Calculated properties

r2SCAN+rVV10 run on Sn5P12S5 [P21, #4] finished: V/N = 23 Å^3/atom
r2SCAN run on MgMnV(BO3)2 [Pnn2] finished: V/N = 10 Å^3/atom
r2SCAN+rVV10 run on Nd14Bi6O15 [P-4m2, #115] finished: crystal density = 7.76 g cm⁻³, decomposition energy (negative if stable) = 25 meV per atom, D(E_F) = 0.11 per eV per atom
HSE06 run on YCu2O4 [C2/c] finished: mean free path above which phonons carry half of the heat at 300 K (Boltzmann transport, HSE06) = 72.0 nm, 4ph share of the total scattering rate of heat-carrying phonons at 300 K (HSE06 phonon BTE) = 3.0 %, HSE06 gain in phonon thermal conductivity at 300 K on removing isotope scattering = 0.8 %